| Compound | Space group | Case | Functional | Result |
|---|---|---|---|---|
| AlZn3GaSe6 | R3m | - | rVV10 | Hill-averaged shear modulus GH 19.28 GPa; isotropic Young's modulus in the Voigt–Reuss–Hill (VRH) scheme 51.31 GPa; c11 86.07 GPa; c12 42.18 GPa; c13 28.14 GPa; c33 86.16 GPa |
| TiVWSi6 | Fmm2 | - | PET-MAD-S 1.6 (machine-learned potential) | heat of formation -0.4 eV atom⁻¹ |
| AgAuBr2Cl2 | P-1 | - | r2SCAN+D3(BJ) | largest Au–ligand distance in the first coordination shell 2.459 Å |
| Ta5Ru | C2/m | uniaxial [010] strain of +3%, laterally clamped | DFT-r2SCAN | average nearest-neighbor distance 2.807 Å; shortest Ta–neighbor distance in the first coordination shell 2.802 Å; largest Ta–ligand distance in the first coordination shell 3.341 Å |